First-principles data

- Sn₂As₂Te₅ in No. 164: the study of doping limits (r2SCAN+rVV10, against HSE06's band edges) E_C − E_F at the n-type doping limit 0.58 eV, E_F − E_V at the p-type doping limit -0.30 eV
- Ti₃Sn₇O₂₀ in No. 65: the study of doping limits (r2SCAN, against HSE06's band edges) E_C − E_F at the n-type doping limit -0.43 eV, E_F − E_V at the p-type doping limit 1.01 eV
- CuHg₂AlTe₄ in No. 31: the study of doping limits (r2SCAN+rVV10, against HSE06's band edges) E_C − E_F at the n-type doping limit 0.42 eV, E_F − E_V at the p-type doping limit 0.03 eV
- In₂HfS₃ in No. 11: the study of doping limits (r2SCAN+rVV10, against HSE06's band edges) E_C − E_F at the n-type doping limit -0.26 eV, E_F − E_V at the p-type doping limit -0.06 eV
- Hg₃BeTe₄ in No. 121: the study of doping limits (r2SCAN, against HSE06's band edges) E_C − E_F at the n-type doping limit -0.10 eV, E_F − E_V at the p-type doping limit -0.29 eV, larger of the n-type and p-type doping limits -0.10 eV
- AgHg2GaSe4 in I-42m: the study of doping limits (r2SCAN, against HSE06's band edges) E_C − E_F at the n-type doping limit -0.49 eV, E_F − E_V at the p-type doping limit 0.37 eV
- SmGeO in No. 166: the study of doping limits (r2SCAN, against HSE06's band edges) E_C − E_F at the n-type doping limit 0.32 eV, E_F − E_V at the p-type doping limit -1.06 eV
- YAlSe3 in Pm: the study of doping limits (r2SCAN+rVV10, against HSE06's band edges) E_C − E_F at the n-type doping limit -0.24 eV, E_F − E_V at the p-type doping limit 0.41 eV